Crystal & Symmetry & System & Theory & Remark & Result \\
\hline
Ga$_{2}$V$_{3}$(1 0 0) & P4/mbm & t$_{film}$ = 13.0 Å & HISS & doubtful: it includes the strain energy of another functional's geometry & surface energy 2.71 J/m2 \\
Z-phase CrNbN & - & W$_\text{Cr}$ defect, sublattice concentration 1/8 & HSE06 & - & density of electronic states g(E) within roughly 0.4 eV on either side of the Fermi level 0.280 states/eV per atom \\
Ni$_{3}$Cu$_{2}$Ti & Imm2 & - & HSE06 & - & compression modulus 175 GPa \\
Al$_{2}$NiTi(1 1 0) & P4/mmm & t$_{film}$ = 4.0 Å & LDA & - & magnetization M 0.17 μB per atom \\
CsClF$_{2}$ & R$\bar{3}$m & V$_\text{F}^{×}$ defect, supercell size: 32 atoms & HSE06 & - & theoretical largest E$_{g}$ near the Fermi energy 3.356 eV; theoretical energy gap between occupied and unoccupied states 3.356 eV; net μ$_{spin}$ per cell 1 Bohr magnetons; highest spin moment of any atom 0.473 Bohr magnetons \\
Ti$_{3}$NbO$_{8}$ & Pmm2 & Nb$_\text{Ti}^{×}$ defect (site 1 of 3), 24-atom host supercell, chemical potentials taken from the elemental phases & PBEsol & - & ΔE$_{f}$ 2.18 eV \\
Ba$_{4}$SbAsH$_{2}$ & Imma & - & mBEEF & - & conduction-band effective mass 0.31 m₀ \\
AuGa & Pnma & - & r2SCAN & - & density of electronic states g(E) within roughly 0.4 eV on either side of the Fermi level 0.256 states/eV per atom \\
Sn2SiGeS4Se4 & P1 & - & r2SCAN+D3(BJ) & - & conduction-band effective mass 0.51 m₀ \\
double perovskite YSr$_{2}$SbO$_{6}$(0 1 0) & - & t$_{film}$ = 8.8 Å & SG4 & - & E$_{vac}$ − E$_{VBM}$ 5.52 eV \\
InHf$_{6}$N(11$\bar{2}$0) & R$\bar{3}$ & t$_{film}$ = 4.2 Å & PBEsol & - & density of electronic states g(E) within roughly 0.2 eV on either side of the Fermi level 1.110 states/eV per atom \\
GdSF & P4/nmm & neutral F interstitial, 24-atom cell & PBEsol & - & largest displacement magnitude among host-lattice atoms 1.039 Å \\